Computed values

DFT-r2SCAN run on RbCdInF6 (Imma) finished: Bader volume averaged over Rb sites = 31.4 Å³, Bader volume averaged over Cd sites = 14.5 Å³, Bader volume averaged over In sites = 11.1 Å³, Bader volume averaged over F sites = 17.2 Å³
DFT-r2SCAN run on Bi11O16(PO4) (P1, triclinic) finished: Bader volume averaged over Bi sites = 20.6 Å³, Bader volume averaged over P sites = 2.9 Å³, Bader volume averaged over O sites = 15.2 Å³
DFT-r2SCAN run on SrMgPd2In4 (Amm2, orthorhombic) finished: Bader volume averaged over Sr sites = 18.5 Å³, Bader volume averaged over Mg sites = 8.7 Å³, Bader volume averaged over Pd sites = 25.5 Å³, Bader volume averaged over In sites = 25.6 Å³
DFT-r2SCAN run on LaY2Co9 (R-3m, rhombohedral) finished: Bader volume averaged over La sites = 19.6 Å³, Bader volume averaged over Y sites = 14.6 Å³, Bader volume averaged over Co sites = 14.7 Å³
r2SCAN+rVV10 run on K2NpBr6 (P-31m, trigonal) finished: Bader volume averaged over K sites = 22.0 Å³, Bader volume averaged over Np sites = 19.5 Å³, Bader volume averaged over Br sites = 42.8 Å³
DFT-r2SCAN run on TaBe12 (I4/mmm) finished: Bader volume averaged over Ta sites = 16.2 Å³, Bader volume averaged over Be sites = 4.4 Å³
r2SCAN+rVV10 run on KBa2P5 (Cmc2_1, orthorhombic) finished: Bader volume averaged over K sites = 21.7 Å³, Bader volume averaged over Ba sites = 27.2 Å³, Bader volume averaged over P sites = 27.9 Å³
r2SCAN+rVV10 run on C10H8FNO2S (P-1) finished: Bader volume averaged over C sites = 10.2 Å³, Bader volume averaged over H sites = 6.2 Å³, Bader volume averaged over O sites = 18.2 Å³, Bader volume averaged over N sites = 22.1 Å³, Bader volume averaged over S sites = 6.7 Å³, Bader volume averaged over F sites = 14.2 Å³
r2SCAN+rVV10 run on Mg3In2S6 (P3m1, trigonal) finished: Bader volume averaged over Mg sites = 6.3 Å³, Bader volume averaged over In sites = 16.8 Å³, Bader volume averaged over S sites = 33.4 Å³
DFT-r2SCAN run on Li2LaAcF8 (I-4, tetragonal) finished: Bader volume averaged over Li sites = 3.1 Å³, Bader volume averaged over La sites = 17.6 Å³, Bader volume averaged over Ac sites = 20.6 Å³, Bader volume averaged over F sites = 15.7 Å³
DFT-r2SCAN run on Yb4Ru7Sb6 (Im-3m, cubic) finished: Bader volume averaged over Yb sites = 14.5 Å³, Bader volume averaged over Ru sites = 19.2 Å³, Bader volume averaged over Sb sites = 22.2 Å³
r2SCAN+rVV10 run on C14H14O3 (P2_1, monoclinic) finished: Bader volume averaged over C sites = 9.6 Å³, Bader volume averaged over H sites = 6.0 Å³, Bader volume averaged over O sites = 17.0 Å³
DFT-r2SCAN run on Sr5AgO6 (C2/m) finished: Bader volume averaged over Ag sites = 18.8 Å³, Bader volume averaged over Sr sites = 16.6 Å³, Bader volume averaged over O sites = 16.0 Å³
DFT-r2SCAN run on YCo2SnC (Cmcm, orthorhombic) finished: Bader volume averaged over Y sites = 14.5 Å³, Bader volume averaged over Co sites = 14.0 Å³, Bader volume averaged over Sn sites = 20.7 Å³, Bader volume averaged over C sites = 13.1 Å³
DFT-r2SCAN run on Na2SrMg(PO4)2 (P21/c) finished: Bader volume averaged over Na sites = 8.0 Å³, Bader volume averaged over Sr sites = 16.3 Å³, Bader volume averaged over Mg sites = 4.6 Å³, Bader volume averaged over P sites = 2.7 Å³, Bader volume averaged over O sites = 14.9 Å³
DFT-r2SCAN run on ZrMnSb2 (C2/m, monoclinic) finished: Bader volume averaged over Zr sites = 16.1 Å³, Bader volume averaged over Mn sites = 15.2 Å³, Bader volume averaged over Sb sites = 31.8 Å³
DFT-r2SCAN run on AgNbS2 (P6_3/mmc, hexagonal) finished: Bader volume averaged over Ag sites = 22.5 Å³, Bader volume averaged over Nb sites = 13.2 Å³, Bader volume averaged over S sites = 20.4 Å³
DFT-r2SCAN run on CaMg14Sb (Amm2, orthorhombic) finished: Bader volume averaged over Ca sites = 15.5 Å³, Bader volume averaged over Mg sites = 21.6 Å³, Bader volume averaged over Sb sites = 50.2 Å³
r2SCAN+rVV10 run on C26H24Br2CoN4O8 (P-1, triclinic) finished: Bader volume averaged over N sites = 15.1 Å³, Bader volume averaged over H sites = 4.7 Å³, Bader volume averaged over Co sites = 9.1 Å³, Bader volume averaged over C sites = 9.8 Å³, Bader volume averaged over O sites = 16.6 Å³, Bader volume averaged over Br sites = 38.5 Å³
DFT-r2SCAN run on Cu5Ge2 (R3m, rhombohedral) finished: Bader volume averaged over Cu sites = 12.1 Å³, Bader volume averaged over Ge sites = 16.6 Å³
r2SCAN+rVV10 run on C18H26N4NiO4 (P-1, triclinic) finished: Bader volume averaged over N sites = 11.9 Å³, Bader volume averaged over H sites = 6.1 Å³, Bader volume averaged over Ni sites = 10.1 Å³, Bader volume averaged over C sites = 9.3 Å³, Bader volume averaged over O sites = 15.9 Å³
DFT-r2SCAN run on AuCu3-type LaPb3 finished: Bader volume averaged over La sites = 24.6 Å³, Bader volume averaged over Pb sites = 32.2 Å³
r2SCAN+U run on FeNpO4 (P21/c) finished: Bader volume averaged over Fe sites = 9.7 Å³, Bader volume averaged over Np sites = 14.1 Å³, Bader volume averaged over O sites = 13.5 Å³
DFT-r2SCAN run on MnPS3 (P2_1/c, monoclinic) finished: Bader volume averaged over Mn sites = 11.9 Å³, Bader volume averaged over P sites = 10.9 Å³, Bader volume averaged over S sites = 27.3 Å³
DFT-r2SCAN run on Mg2NiGa (P63/mmc) finished: Bader volume averaged over Mg sites = 6.9 Å³, Bader volume averaged over Ni sites = 28.9 Å³, Bader volume averaged over Ga sites = 23.3 Å³
DFT-r2SCAN run on TaMnFeSi (F-43m, cubic) finished: Bader volume averaged over Ta sites = 12.5 Å³, Bader volume averaged over Mn sites = 11.3 Å³, Bader volume averaged over Fe sites = 11.8 Å³, Bader volume averaged over Si sites = 13.0 Å³
DFT-r2SCAN run on BaCo2Ga9 (P6/mmm) finished: Bader volume averaged over Ba sites = 26.5 Å³, Bader volume averaged over Co sites = 13.5 Å³, Bader volume averaged over Ga sites = 17.4 Å³
DFT-r2SCAN run on CuNpSe2 (P2_1/c, monoclinic) finished: Bader volume averaged over Cu sites = 13.9 Å³, Bader volume averaged over Np sites = 21.4 Å³, Bader volume averaged over Se sites = 26.9 Å³
DFT-r2SCAN run on La2Ag6Al9 (P6/mmm, hexagonal) finished: Bader volume averaged over La sites = 22.8 Å³, Bader volume averaged over Ag sites = 25.1 Å³, Bader volume averaged over Al sites = 17.1 Å³
DFT-r2SCAN run on YBi3V4O16 (C222) finished: Bader volume averaged over Y sites = 12.2 Å³, Bader volume averaged over Bi sites = 16.1 Å³, Bader volume averaged over V sites = 7.5 Å³, Bader volume averaged over O sites = 15.4 Å³
DFT-r2SCAN run on RbCaRu2O8 (P-3m1, trigonal) finished: Bader volume averaged over Rb sites = 26.2 Å³, Bader volume averaged over Ca sites = 12.1 Å³, Bader volume averaged over Ru sites = 12.7 Å³, Bader volume averaged over O sites = 19.4 Å³
r2SCAN+U run on Sr3LaTi4O12 (Amm2, orthorhombic) finished: Bader volume averaged over Sr sites = 15.5 Å³, Bader volume averaged over La sites = 17.5 Å³, Bader volume averaged over Ti sites = 6.8 Å³, Bader volume averaged over O sites = 12.4 Å³